Computed values

## monoclinic HfO2 (P2_1/c), interstitial Ir atom (Ir_i), net spin 0 μB at charge +3 and 1 μB at charge +2
r2SCAN + one-dimensional multiphonon theory with HSE06 coupling results
remark: a lower electronic state was found; from an extrapolated curve; other routes probably dominate; such values missed their lab check badly, and real capture can be far faster
direct multiphonon capture cross-section at 300 K (electron capture at charge +3): 5.9e-20 cm²

## β-Si3N4, As-for-N substitution (AsN), on the N site with 3 Si neighbours at a mean 1.74 Å, net spin 1 μB at charge -1 and 0 μB at charge -2, in a metastable form at charge -2
HSE06 + one-dimensional multiphonon theory results
remark: one charge is never the lowest (negative U); such values missed their lab check badly, and real capture can be far faster
direct multiphonon capture cross-section at 300 K (electron capture at charge -1): 4.6e-19 cm²
direct multiphonon capture cross-section at 150 K (electron capture at charge -1): 1.2e-20 cm²
direct multiphonon capture cross-section at 450 K (electron capture at charge -1): 3.1e-18 cm²
direct multiphonon capture coefficient at 300 K (electron capture at charge -1): 6.3e-12 cm³/s
activation energy of the capture cross-section near 300 K (electron capture at charge -1): 0.13 eV

## 4H-SiC, Rh-for-Si substitution (RhSi), on the hexagonal site of Si, net spin 2 μB at charge -1 and 3 μB at charge -2
DD-r2SCAN + one-dimensional multiphonon theory with HSE06 coupling results
remark: such values missed their lab check badly, and real capture can be far faster
direct multiphonon capture cross-section at 300 K (electron capture at charge -1): 5.8e-18 cm²

## GaN, As-for-Ga substitution (AsGa), net spin 0 μB at charge +2 and 1 μB at charge +1
HISS + one-dimensional multiphonon theory with HSE06 coupling results
remark: one charge is never the lowest (negative U); other routes probably dominate; such values missed their lab check badly, and real capture can be far faster
direct multiphonon capture cross-section at 300 K (hole capture at charge +1): 1.6e-24 cm²

## Si, interstitial H atom (H_i), net spin 1 μB at charge 0 and 0 μB at charge -1, in a metastable form at charge 0
r2SCAN + one-dimensional multiphonon theory with HSE06 coupling results
remark: one charge is never the lowest (negative U); other routes probably dominate; such values missed their lab check badly, and real capture can be far faster
direct multiphonon capture cross-section at 300 K (electron capture at charge 0): 1.7e-17 cm²

## ZnGaInO4 (P2/m), Zn vacancy (VZn), with its cations ordered, net spin 1 μB at charge -1 and 0 μB at charge -2
HSE06 + one-dimensional multiphonon theory results
remark: one charge is never the lowest (negative U); the carrier changes its orbital on the way; such values missed their lab check badly, and real capture can be far faster
direct multiphonon capture cross-section at 300 K (electron capture at charge -1): 2.9e-18 cm²
direct multiphonon capture cross-section at 150 K (electron capture at charge -1): 3e-19 cm²
direct multiphonon capture cross-section at 450 K (electron capture at charge -1): 1e-17 cm²
direct multiphonon capture coefficient at 300 K (electron capture at charge -1): 6.7e-11 cm³/s
activation energy of the capture cross-section near 300 K (electron capture at charge -1): 0.09 eV

## alpha-quartz SiO2 (P3221), Hf on Si's site next to a vacancy of O, net spin 0 μB at charge 0 and 1 μB at charge -1
HISS + one-dimensional multiphonon theory with HSE06 coupling results
remark: the same atoms are lower as another defect; from an extrapolated curve; such values missed their lab check badly, and real capture can be far faster
direct multiphonon capture cross-section at 300 K (electron capture at charge 0): 7.2e-15 cm²